Calculated properties

[HSE06 on r2SCAN+rVV10 geometries] 2H-MoS2 (P63/mmc) with Sb on 6.25% of the S sites (2.3×10²¹ cm⁻³), bulk layered crystal, periodic array of neutral dopants, at the undoped r2SCAN+rVV10 lattice, no spin-orbit coupling (remark: not checked against measurements; its carriers just fill a band of the ordered array, and might be free in a random alloy): computed energy gap change due to doping, between the band edges of host character = -0.248 eV
[r2SCAN meta-GGA] HfZrO₄ [Pc], Sc_Hf-V_O complex, on the O site with 2 Hf + 2 Zr neighbours at a mean 2.19 Å, net spin 0 μB at charge -1 and 1 μB at charge -2 (remark: the pair isn't bound at some charges; this method missed its lab check): (-1/-2) double acceptor level above the valence band = 4.45 eV, (-1/-2) double acceptor level below the conduction band = 0.02 eV
[r2SCAN+rVV10] bare Ru(0001), band of the skeletal bend at N bonded to two C and two Ru (mixed with the antisymmetric Ru-N stretch of N bonded to two C and two Ru; the 2nd highest in wavenumber of 3 such; one mode per cell) at the reacting site before the step NMe2* → MeN=CH2* + H* (earlier: NMe2 is adsorbed alone), 1.0 nm² cell (remark: not checked against measurements): per-cell infrared absorption intensity for light polarized normal to the surface = 0.0 km/mol
[r2SCAN-D4/SMD//B3LYP-D4] aqueous cleavage of the Si-O bond of SiF-O at a corner of the cube Si8O12, whose other corners bear H (a cluster model of SiO2) by HF, 3 further explicit waters, etchant at 1 mol/L, associative path (remark: this method missed its lab check): activation free energy at 25 °C (largest rise from the reactants or any earlier minimum) = 58.0 kJ/mol, log10 of the per-bond transition state theory rate in s⁻¹ at 25 °C in 1 M etchant = 2.6
[PBEsol ΔSCF on r2SCAN+rVV10 geometries] bare, unpassivated NiSi(010) (space group No. 62, Pnma setting, b shortest), N atom (bonded to H, C and Si, and to Si of the surface) of intact adsorbed SiH2(NHtBu)2, coverage 0.44 per nm² (remark: its lab check passed, but had no case like this; the thin slab distorts; the surface is metastable, as it has a lower form): N 1s core-level binding energy relative to EF (calibrated against one experimental peak) = 399.48 eV
[RPBE on rescaled r2SCAN geometries] Ni₂Al₃ [P3̄m1], free-standing (112̄0) nanofilm (thickness 1.2 nm), 6 atomic layers, 300 K, current along [1-100] (remark: not checked against measurements): Sharvin conductance per unit width = 8.38 G₀/nm, ballistic conductance per unit cross-sectional area = 0.532 ×10¹⁵ S/m², (G_bal/A)/(G_bal/A)_bulk = 0.911, bulk-normalized conductivity (CRTA, same τ as bulk) = 0.603
[PBEsol on r2SCAN+rVV10 geometries] Pt(111)/w-AlN(0001)/Pt(111) capacitor in short circuit, 8 cation planes thick, fcc Pt strained to fit the film, abrupt single-domain model, with 2/3 N added for each outermost cation at its top interface, polarized toward the top interface (remark: the same calculation in HSE06 missed its lab check; an electrode reconstructed): Schottky barrier for electrons ΦBn (P away from the contact) = 3.00 eV, n-type SBH (polarization into the interface) = 2.79 eV, EF − EV at the interface that the polarisation points away from = 1.22 eV, Schottky barrier for holes ΦBp (P toward the contact) = 1.42 eV
[DD-RSH-CAM] InAl₃P₄ [P4̄3m], Moᵢ, an ordered alloy (remark: a lower state may be missing; less sure for a partly filled d or f shell; a charge may not be stable; this method missed its lab check): (+3/+2) triple donor level above the valence band = 0.21 eV, (+3/+2) triple donor level below the conduction band = 2.34 eV
[r2SCAN+rVV10] polar orthorhombic (Pca21) ZrO2 with La on 6.25% of the cation sites and compensating vacancies on 1.56% of the O sites, (111) film at 0% biaxial strain, one quasi-random Zr30La2O63 cell, uniform polarization reversal with the polar and spacer layers swapping roles: average anion displacement during polarization switching, measured against the cations = 0.507 Å, path-averaged effective charge of an anion = -1.97 e
[HSE06-D3(BJ)//r2SCAN+rVV10] clean InAs(001)(2×4)-β2, reaction P2(g) → P2* (adsorption of a growth species), 2.96 nm² cell (remark: not checked against measurements): adsorption energy E_ads (negative if bound) = -1.32 eV
[r2SCAN+rVV10] initially bare Pd(111), after adsorbing 3.8 O per nm², reaction O(g) → O(surface), 0.79 nm² cell (remark: this method missed its lab check; its electronic state is in doubt; r2SCAN+rVV10's magnetism here may be an artefact): mean reaction energy between zero coverage and this coverage = -4.22 eV
[r2SCAN meta-GGA] Ti₂AlC [P6₃/mmc], vanadium interstitial defect (remark: not checked against measurements): solution energy of V relative to bulk V = 1.92 eV
[HSE06 on r2SCAN geometries] non-crystalline In–Ga–Zn oxide with [In]:[Ga]:[Zn] = 3:2:1, Ga atom (bonded to 5 O; 3.06 Å from the defect) at interstitial H (charge -1; as H on metal; nearest metals In at 1.8 Å, Ga at 2.5 Å, Zn at 2.7 Å, In at 3.0 Å and Ga at 3.1 Å) (remark: such values missed their lab check; a learned potential made the glass; usually not the lowest form at this charge): ⁷¹Ga quadrupole coupling C_Q (eQV_zz/h) = 26.7 MHz
[r2SCAN on HSE06 geometries] wurtzite AlN, Mg_Al-S_N complex, charge +1, spin 1/2, about Cs symmetry, nucleus: Al with 4 N at 1.87 to 1.90 Å, 1.9 Å from the atom with the most spin, mean of 2 alike: local spin population from Voronoi analysis = -0.005 electrons
[r2SCAN meta-GGA] Ru substituting for Si at the Σ11 (113)[1-10] symmetric tilt grain boundary in fluorite NiSi2, most stable site, one solute atom per 0.72 nm²: closest Ru-Si separation at the solute atom = 2.33 Å, closest Ru-Ni separation at the solute atom = 2.61 Å, q_Bader of the Ru solute = -0.39 e, V_Voronoi of the Ru solute = 14.4 Å^3
[PBEsol + non-self-consistent spin-orbit coupling on rescaled r2SCAN geometries] Mo₃Si [Pm3̄n], free-standing (100) nanofilm (thickness 1.41 nm), 11 atomic layers, both faces Mo/Si-terminated, 300 K, current along the less conductive in-plane <100> axis (remark: not checked against measurements): Sharvin conductance per unit width = 12.9 G₀/nm, ballistic conductance per unit cross-sectional area = 0.714 ×10¹⁵ S/m², (G_bal/A)/(G_bal/A)_bulk = 0.888, bulk-normalized conductivity (CRTA, same τ as bulk) = 0.538
[LAK on r2SCAN geometries] amorphous Ga-Zn-O with Ga:Zn = 2:1, O atom (bonded to 2 Ga and 1 Zn; 3.09 Å from the defect) at an O vacancy (charge +2; the missing O was bonded to 2 Ga and 2 Zn; nearest metals Ga at 2.1 Å, Zn at 2.2 Å, Ga at 2.4 Å, Ga at 3.5 Å and Zn at 3.5 Å) (remark: such values missed their lab check; a learned potential made the glass; includes a lasting rearrangement of the glass; the sign means little, as η is near 1): C_Q(¹⁷O) = -4.50 MHz
[r2SCAN on HSE06 geometries] monoclinic HfO₂ [P2₁/c], In_Hf-Ta_Hf complex, charge +1, spin 1/2, about C1 symmetry, nucleus: O with 1 Ta at 2.03 Å, 1 Hf at 2.04 Å and 1 In at 2.11 Å, 2.81 Å from the atom with the most spin (remark: in a test radical the isotropic part was over 25% off the all-electron value): ¹⁷O hyperfine coupling (Axx + Ayy + Azz)/3 = -4.63 MHz, A_dip(¹⁷O) (A∥ = A_iso + 2A_dip) = -4.77 MHz
[HSE06 ΔSCF on r2SCAN+rVV10 geometries] clean a-InGaZnO₄ slab, C atom (bonded to O and Co; C-O 1.14 Å, C-Co 1.76 Å; one of 5 alike) of intact adsorbed dicobalt hexacarbonyl tert-butylacetylene, coverage 0.86 per nm² (remark: not checked against measurements; one small patch, and a learned potential made the glass; less sure, as electrons probably drifted into a level that the hole pulls down): core-level C 1s binding-energy shift (relative to C bonded to O and Co in gaseous CCTBA, a mean over 6 such atoms) = 0.13 eV
[transition-state theory on rev-vdW-DF2//r2SCAN+rVV10] otherwise H-saturated Si(001)(2×1), reaction GeH3CH3(g) → GeH2CH3* + H* (dissociative adsorption) at neighbouring atoms of two dimers in one row (bare Si and bare Si), 2.36 nm² cell (remark: r2SCAN+rVV10 missed its lab check on barriers): lg(k/s⁻¹), adsorbed state → TS, at 1000 °C = 11.7
[r2SCAN+rVV10] α-quartz SiO₂(101̄0) with 7.6 vicinal silanols per 100 Å², etch step (*O)3SiF + HF(g) + HF(g) → (*O)2SiF2 + *OH + HF(g) (HF breaking the Si-O back bond, with a second HF as the proton's relay), 1.31 nm² cell (remark: the reference surface relaxed to a lower form): vacuum-referenced energy of the slab's highest occupied state after reaction and desorption of any volatile product = -8.49 eV, lowest unoccupied orbital energy ε_LUMO of the slab relative to E_vac (post-step, any volatile product removed) = -2.11 eV, post-reaction outward dipole of the simulation cell minus that of the pre-reaction surface (any gas-phase product excluded) = -0.14 e Å
[r2SCAN+rVV10//rev-vdW-DF2] CH3C(CH2)NH2 adsorbed on Pt(111) (remark: the same calculation in rev-vdW-DF2 missed its lab check): energy of adsorption (negative = exothermic) = -2.43 eV, formation energy referenced to gas-phase CH₄, NH₃ and H₂ = 1.21 eV
[transition-state theory on RPBE with r2SCAN+rVV10's prefactor] one adsorbed Mg atom on an Nb(110) substrate (remark: the same calculation in r2SCAN+rVV10 missed its lab check on barriers; only a scale, as the barrier is under 3 kT): surface-diffusion hop rate per path, lowest-barrier direction, 100 °C = 1.3e+11 s⁻¹, surface-diffusion hop rate per path, lowest-barrier direction, 250 °C = 2.6e+11 s⁻¹, surface-diffusion hop rate per path, lowest-barrier direction, 400 °C = 3.9e+11 s⁻¹
[r2SCAN ΔSCF] amorphous In-Ga-O with In:Ga = 1:1, O atom (neighbours In at 2.08 Å (which has 5 O), In at 2.10 Å (6 O), In at 2.13 Å (5 O); 2.38 Å from the defect) at an O vacancy (charge +2; the missing O was bonded to 3 In and 1 Ga; nearest metals In at 2.1 Å, Ga at 2.2 Å, In at 2.3 Å, In at 2.6 Å and Ga at 3.4 Å) (remark: not checked against measurements; a learned potential made the glass; without the cell's charged background, about 0.2 eV higher per unit of positive charge): O 1s XPS binding energy shift vs. the mean over O atoms in the defect-free film = -0.10 eV
[HSE06 (relaxed in HSE06)] one added water molecule (whole or as two hydroxyls) in amorphous In-Ga-Zn oxide (In:Ga:Zn = 1:1:4), mean over sites beside voids, Fermi level at the conduction band minimum, against water vapour (remark: a learned potential made the glass; not checked against measurements, and a related check on crystals missed; without dispersion): formation enthalpy, charge 0, molecule intact = -0.40 eV
[r2SCAN meta-GGA] zinc-blende ZnS [F-43m], interstitial Si, in the lowest form on its migration path (remark: a rival form or path lies close; not checked against measurements): V_rel (q = 0) = 28.5 Å^3
[r2SCAN on r2SCAN+rVV10 geometries] amorphous-phase Al₂SiO₅, reaction Al-O + HBr → Al-Br + H-O of one molecule with one Al-O bond, at one 1.92 Å bond picked for a low transition state and for a low product, with the attacked Al bonded to 5 O, and the leaving O to 3 Al at angles of 124° and 127° to the bond (remark: the same calculation in r2SCAN+rVV10 missed its lab check on reaction energies; a learned potential made the glass; other bonds change too; the search is unsure in glasses with a metal): energy change on reaction, starting from the free gas and the gas-free glass (negative when favoured) = -0.51 eV
[RPBE//r2SCAN+rVV10] OH-terminated α-Al₂O₃(0001) with a bridging-OH coverage of 15.3 per nm², reaction O-H* + VOCl3 → O-VOCl2* + HCl (first ligand exchange), 1.37 nm² cell (remark: r2SCAN+rVV10 missed its lab check on barriers; a higher saddle may lie on the way; the saddle covers only a later part of the step): energy barrier measured from the start of the path = 0.17 eV, relative energy of the transition state (zero = separated reactants) = 0.62 eV
[HSE06 hybrid DFT] wurtzite ZnO [P6₃mc], Bi_Zn, charge +2, spin 1/2, about C3v symmetry, nucleus: Zn with 4 O at 1.93 to 2.08 Å, 2.08 Å from the atom with the most spin, mean of 3 alike (remark: the isotropic part lacks core polarization): isotropic hyperfine coupling constant of ⁶⁷Zn = -4.02 MHz, axial component (A∥ − A_iso)/2 of the ⁶⁷Zn hyperfine tensor = 0.39 MHz
[PBEsol on HSE06 geometries] cubic diamond (C), Mg_C-Cᵢ complex, charge -1, spin 1/2, about Cs symmetry, nucleus: C with 4 C at 1.41 to 1.60 Å and 1 Mg at 2.31 Å, 1.41 Å from the atom with the most spin: carbon-13 contact hyperfine coupling = -19.4 MHz, b(¹³C) (where A∥ = a + 2b) = -1.36 MHz, local spin population from Voronoi analysis = 0.006 electrons
[optB88-vdW on rev-vdW-DF2 geometries] unfunctionalized RuO₂(110), ordered monolayer of the carboxylic acid C13H26O2 (R-COOH → RCOO* + H*, R = dodecyl, H* on a surface anion) (remark: not checked against measurements; r2SCAN+rVV10's magnetism here may be an artefact; a small difference, which magnifies errors; at one density or more, not every molecule is bonded to the surface; at one density or more, protons moved, so the layer isn't quite the equation's product; at one density or more, without spin, though the layer may be magnetic): energy change per molecule added on taking the packing density from 3.40 to 5.10 per nm² (negative if energy is released) = -2.2 eV
[PBE0-D3(BJ)//ωB97X-D3(BJ)] gas-phase dissociation Se(OH)(OtBu) → Se(OtBu) + OH (remark: not checked against measurements): ΔE_diss(0 K) = 2.77 eV